Calculated properties

With LDA, we obtain for a (0001)-oriented surface of hexagonal IrAl3 (P63/mmc) (film thickness 7.7 Å) a surface energy σ of 1.6 J/m^2.
Calculations on the (110) surface of Sn5Te6 (C2/m) (18.6 Å film) with WC (remark: doubtful: it includes the strain energy of another functional's geometry) yield a surface energy σ of 0.3 J/m^2.
Calculations on a (110)-oriented surface of tetragonal AgCu3 (P4/mmm) (film thickness 11.4 Å) with HSE03 (remark: doubtful: it includes the strain energy of another functional's geometry) yield a surface energy σ of 1.1 J/m^2.
Calculations on a (001)-oriented surface of triclinic Mo2RuTe4 (P-1) (film thickness 14.1 Å) with LDA (remark: doubtful: it includes the strain energy of another functional's geometry) yield a surface energy σ of 0.4 J/m^2.